Computed values

| Formula | Symmetry | System | Theory | Remark | Result |
|---|---|---|---|---|---|
| Hf2RuRh | Fm-3m | - | DFT (PBEsol) | - | D(E) averaged from about 0.2 eV below to about 0.2 eV above E_F 0.741 states/eV per atom; Fermi-surface average of v_F 4.103 10⁵ m/s; orientationally averaged unscreened plasma frequency 5.434 eV; directionally averaged resistivity–mean free path product 8.968 10⁻¹⁶ Ω m² |
| MgNbPt2 | P4/mmm, no. 123 | - | SCAN+rVV10 | - | D(E) averaged from about 0.2 eV below to about 0.2 eV above E_F 0.338 states/eV per atom; Fermi-surface average of v_F 6.603 10⁵ m/s |
| NbW | P4/nmm, no. 129 | - | DFT (r2SCAN) | - | D(E) averaged from about 0.2 eV below to about 0.2 eV above E_F 0.581 states/eV per atom; Fermi-surface average of v_F 7.432 10⁵ m/s; isotropic shear modulus μ (Hill approximation) 91.55 GPa; VRH Young's modulus 243.6 GPa; C11 406.4 GPa; C12 163.7 GPa |
| LaIrP | I41md, no. 109 | - | DFT (r2SCAN) | - | D(E) averaged from about 0.2 eV below to about 0.2 eV above E_F 0.574 states/eV per atom; orientationally averaged unscreened plasma frequency 3.190 eV; in-plane Drude plasma frequency 3.333 eV; intraband plasma energy for polarisation parallel to the c axis 2.884 eV; directionally averaged resistivity–mean free path product 19.64 10⁻¹⁶ Ω m²; product of resistivity and electron mean free path in the ab plane 17.74 10⁻¹⁶ Ω m² |
| TaMo5 | Cmmm | +2% biaxial strain in the (001) plane, other dimensions held | DFT (LDA) | - | D(E) averaged from about 0.2 eV below to about 0.2 eV above E_F 0.534 states/eV per atom |
| TiRuNiAl | P4mm | - | vdW-DF-cx | - | D(E) averaged from about 0.2 eV below to about 0.2 eV above E_F 0.376 states/eV per atom; Fermi-surface average of v_F 3.670 10⁵ m/s |
| Al5N2PAs2 | R3m, no. 160 | - | DFT (PBEsol) | - | D(E) averaged from about 0.2 eV below to about 0.2 eV above E_F 0.085 states/eV per atom |
| 1T-SiTe2 | P-3m1, no. 164 | - | DFT (LDA) | - | D(E) averaged from about 0.2 eV below to about 0.2 eV above E_F 0.472 states/eV per atom; Fermi-surface average of v_F 5.794 10⁵ m/s |
| Ti5Pd | Cmmm, no. 65 | +1% [100] uniaxial strain | hybrid DFT (HSE06) | - | D(E) averaged from about 0.2 eV below to about 0.2 eV above E_F 0.839 states/eV per atom; E(ε) − E(0) 0.495 meV/atom; applied uniaxial stress (σ > 0 for tension) 1.198 GPa |
| ZrMoN2 | P-6m2 | - | DFT (r2SCAN) | - | D(E) averaged from about 0.2 eV below to about 0.2 eV above E_F 0.483 states/eV per atom; Fermi-surface average of v_F 2.646 10⁵ m/s |
| Pd4AgGaP | P4/mmm, no. 123 | - | r2SCAN+D3(BJ) | - | D(E) averaged from about 0.2 eV below to about 0.2 eV above E_F 0.394 states/eV per atom |
| CuLi | Pm-3m, no. 221 | lattice fixed to that of PdLi | HSE12s+SOC | - | D(E) averaged from about 0.2 eV below to about 0.2 eV above E_F 0.257 states/eV per atom; Fermi-surface average of v_F 10.87 10⁵ m/s |
| VGeO4 | I-4, no. 82 | under uniaxial strain of -3% in the [001] direction, other dimensions fixed | DFT (LDA) | - | D(E) averaged from about 0.2 eV below to about 0.2 eV above E_F 0.569 states/eV per atom; spin polarisation near the Fermi level 99.50 %; largest single-site spin moment (m_max) 0.875 μB |
| TiZrMoSi6 | P2, no. 3 | - | DFT (PBEsol) | - | D(E) averaged from about 0.2 eV below to about 0.2 eV above E_F 0.269 states/eV per atom; isotropic shear modulus μ (Hill approximation) 131.0 GPa; VRH Young's modulus 311.6 GPa; Poisson's ratio (Voigt–Reuss–Hill average) 0.190; speed of sound (longitudinal, polycrystalline) 8.127 km/s; aggregate shear-wave velocity V_S 5.029 km/s |
| β-MoNi4 | - | -1.5% isotropic strain within the (001) plane | HISS | - | D(E) averaged from about 0.2 eV below to about 0.2 eV above E_F 0.572 states/eV per atom; E(ε) − E(0) 4.237 meV/atom; average in-plane stress (tensile positive) -4.202 GPa |
| V2Sn | I4/mmm, no. 139 | - | DFT (LDA) | - | D(E) averaged from about 0.2 eV below to about 0.2 eV above E_F 0.631 states/eV per atom; Fermi-surface average of v_F 3.532 10⁵ m/s |
| Y2AgSi | Fm-3m | on the lattice of La2AgSi | HSE12s | - | D(E) averaged from about 0.2 eV below to about 0.2 eV above E_F 0.733 states/eV per atom; Fermi-surface average of v_F 4.113 10⁵ m/s |
| Si4C3Ge | P-43m | +1% biaxial strain in the (001) plane | hybrid DFT (HSE06) | - | D(E) averaged from about 0.2 eV below to about 0.2 eV above E_F 0.057 states/eV per atom |
| Ti2VAu | Ama2, no. 40 | - | r2SCAN+SOC | doubtful: the average over energy may be far from the value at the Fermi level itself, and can even change the other way | D(E) averaged from about 0.2 eV below to about 0.2 eV above E_F 0.789 states/eV per atom |
| ZrCuAl2 | Cmcm | - | LDA (VWN) | - | D(E) averaged from about 0.2 eV below to about 0.2 eV above E_F 0.725 states/eV per atom |
| Ta2RuV2N5 | P3m1, no. 156 | - | hybrid DFT (HSE06) | - | D(E) averaged from about 0.2 eV below to about 0.2 eV above E_F 0.194 states/eV per atom |
| Zr2W3Al | R-3m, no. 166 | - | r2SCAN+SOC | - | D(E) averaged from about 0.2 eV below to about 0.2 eV above E_F 0.892 states/eV per atom |
| BaPtAs | P-6m2, no. 187 | - | DFT (r2SCAN) | - | D(E) averaged from about 0.2 eV below to about 0.2 eV above E_F 0.649 states/eV per atom; Fermi-surface average of v_F 4.496 10⁵ m/s |
| MnIn2 | P4/mmm, no. 123 | - | DFT (LDA) | - | D(E) averaged from about 0.2 eV below to about 0.2 eV above E_F 0.878 states/eV per atom; Fermi-surface average of v_F 3.437 10⁵ m/s; spin polarisation near the Fermi level -27.81 %; largest single-site spin moment (m_max) 2.792 μB |
| NbV2Al3 | C2/m, no. 12 | - | DFT (r2SCAN) | - | D(E) averaged from about 0.2 eV below to about 0.2 eV above E_F 0.580 states/eV per atom |
| SrGeP | P4/nmm, no. 129 | - | hybrid DFT (HSE06) | - | D(E) averaged from about 0.2 eV below to about 0.2 eV above E_F 0.240 states/eV per atom |
| chi-WCo3 | - | -2% [0001] uniaxial strain | LDA+SOC | - | D(E) averaged from about 0.2 eV below to about 0.2 eV above E_F 0.942 states/eV per atom; largest single-site spin moment (m_max) 0.171 μB; maximum on-site orbital magnetic moment (absolute value) 0.007 μB |
| TiCu3 | Pm-3m | - | PBEsol+SOC | - | D(E) averaged from about 0.2 eV below to about 0.2 eV above E_F 1.451 states/eV per atom; largest single-site spin moment (m_max) 0.568 μB; maximum on-site orbital magnetic moment (absolute value) 0.004 μB |
| Zr2InN MAX phase | - | +1.5% [0001] uniaxial strain | DFT (r2SCAN) | - | D(E) averaged from about 0.2 eV below to about 0.2 eV above E_F 0.398 states/eV per atom; E(ε) − E(0) 2.183 meV/atom; applied uniaxial stress (σ > 0 for tension) 2.622 GPa |
| Ti2NiPdGa2 | P-6m2, no. 187 | under 12 GPa pressure | DFT (PBEsol) | - | D(E) averaged from about 0.2 eV below to about 0.2 eV above E_F 0.624 states/eV per atom |
| AlCo3Ge2 | P6/mmm, no. 191 | - | DFT (LDA) | - | D(E) averaged from about 0.2 eV below to about 0.2 eV above E_F 0.700 states/eV per atom; largest single-site spin moment (m_max) 0.000 μB |
| TiAgSn | P63/mmc, no. 194 | - | r2SCAN+SOC | - | D(E) averaged from about 0.2 eV below to about 0.2 eV above E_F 0.760 states/eV per atom |